Calculated properties

an isolated ZrO2(111) slab of 2 cation planes built from the cubic P-43m phase (uncovered surfaces) was studied in LDA on r2SCAN+rVV10 geometries (remark: not checked against measurements; the film left that phase as it relaxed, and what it became depends on the search), where its excess energy per surface area (mean of both faces, relative to the crystal) equals 1.316 J/m², its energy relative to the bulk monoclinic (P21/c) phase equals 991.2 meV per cation and its magnitude of the difference between its faces' vacuum levels equals 0.00 eV.

Within one-shot HSE06 on r2SCAN+rVV10 orbitals and geometries, a freestanding (101)-oriented HfO2 thin film 6 cation layers thick, cut from the ferroelectric orthorhombic Pca2_1 phase (polar axis [001], no adsorbates) (remark: not checked against measurements; includes the effect of the field from its faces' net charge; it may have no barrier to the lower form; only metastable) is found to have an excess energy per surface area (mean of both faces, relative to the crystal) of 1.933 J/m² and an energy relative to the bulk monoclinic (P21/c) phase of 803.7 meV per cation.

Within one-shot HSE06 on r2SCAN+rVV10 orbitals and geometries, an m-Hf0.5Zr0.5O2 (-101) slab in vacuum (P21/c, 4 cation layers) (clean surfaces, Hf and Zr occupying alternate lattice planes) (remark: not checked against measurements; the film left that phase as it relaxed, and what it became depends on the search) is found to have an excess energy per surface area (mean of both faces, relative to the crystal) of 1.321 J/m² and an energy relative to the bulk monoclinic (P21/c) phase of 722.3 meV per cation.

Within one-shot HSE06 on r2SCAN+rVV10 orbitals and geometries, a (0001) slab in vacuum with 2 cation layers cleaved from bulk wurtzite ZnO (space group P6_3mc) (bare, faces named by its polarization as cut) (remark: not checked against measurements; the film left that phase as it relaxed, and what it became depends on the search) is found to have an excess energy per surface area (mean of both faces, relative to the crystal) of 0.664 J/m² and an energy relative to the bulk wurtzite (P63mc) phase of 374.4 meV per cation.